PBEsol gives rhombohedral NaIn2BiI6 [R3, #146] a wavenumber of the lowest-lying optical phonon at the Brillouin zone centre (negative if imaginary) of 25.28 cm^-1, an average electronic part of the relative permittivity of 5.807 and an isotropically averaged refractive index n(λ → ∞) of 2.410. PBEsol predicts that trigonal BaHfV2O8 [P-3m1, #164] has a wavenumber of the lowest-lying optical phonon at the Brillouin zone centre (negative if imaginary) of -25.60 cm^-1. PET-MAD-S 1.6 (machine-learned potential) predicts that Ta7Pt [I4/mmm] (-1% uniaxial strain along [100]) has a wavenumber of the lowest-lying optical phonon at the Brillouin zone centre (negative if imaginary) of 98.01 cm^-1. PET-OMat-S (machine-learned potential) predicts that orthorhombic Ti2PtSi2 [Immm, #71] has a wavenumber of the lowest-lying optical phonon at the Brillouin zone centre (negative if imaginary) of 121.1 cm^-1. PET-OMat-S (machine-learned potential) predicts that tetragonal CdSc2Ag [P4/mmm, #123] has a wavenumber of the lowest-lying optical phonon at the Brillouin zone centre (negative if imaginary) of 87.22 cm^-1. r2SCAN gives hexagonal ordered Mg0.5Cd1.5Pd [P6/mmm, #191] (using the MgPd2Zn3 cell parameters) a wavenumber of the lowest-lying optical phonon at the Brillouin zone centre (negative if imaginary) of -108.1 cm^-1. HSEsol gives cubic Cs2NaZnF6 [Fm-3m, #225] (at p = 4 GPa) a wavenumber of the lowest-lying optical phonon at the Brillouin zone centre (negative if imaginary) of -342.6 cm^-1. PBEsol predicts that cubic NaCdIrH6 [F-43m, #216] (at p = 2.5 GPa) has a wavenumber of the lowest-lying optical phonon at the Brillouin zone centre (negative if imaginary) of 81.18 cm^-1.